Nb4GaTe6Se2 (Imm2), neutral niobium monovacancy (V_Nb) (next to 3 Nb, 1 Se and 5 Te), 26-atom cell, from the pure elements by DFT-PBEsol → formation energy E_f 2.75 eV
Al4CN2O (I-42m), neutral antisite nitrogen on the carbon sublattice (N_C), 40-atom cell, from the pure elements by mBEEF (remark: doubtful: it includes the strain energy of another functional's geometry) → formation energy E_f -1.21 eV